Computed values

Formula  Space group  Theory  Energy offset between the first and second valence bands [eV]
KGaSi$_{3}$O$_{8}$  No. 2  r²SCAN  0.00
Zn$_{3}$InAlO$_{6}$  No. 160  r²SCAN  0.00
HfP$_{2}$S$_{6}$  No. 43  r2SCAN+rVV10  0.13
ZrHI3  Ima2  r2SCAN+rVV10  0.25
HgH$_{2}$SeBr$_{2}$  No. 36  r2SCAN+rVV10  0.03
K$_{2}$NaCo(CN)$_{6}$  No. 14  r²SCAN  0.00
Ba$_{3}$PtO$_{4}$  No. 139  r²SCAN  0.21
Se$_{2}$S  No. 4  r2SCAN+rVV10  0.10
SrGaAsO  No. 186  r²SCAN  0.00
TlSbSe$_{2}$  No. 11  r2SCAN+rVV10  0.15
FrTl$_{4}$Cl$_{5}$  No. 71  r2SCAN+rVV10  0.22
Ge$_{2}$PoO$_{6}$  No. 162  r²SCAN  1.07
Cd3KNaO4  #8  r²SCAN  0.10
Na$_{2}$AgBi  No. 63  r2SCAN+rVV10  0.21
Rb$_{2}$MoO$_{2}$S$_{2}$  No. 15  r2SCAN+rVV10  0.40
NaTl(BF$_{4}$)$_{2}$  No. 147  r²SCAN  1.16